Computed values

Task: estimate the PBEsol result for ZnCd2Mg3S6 (No. 156).
Answer: computed maximum gap around the Fermi energy 1.681 eV and computed E_LUMO − E_HOMO 1.681 eV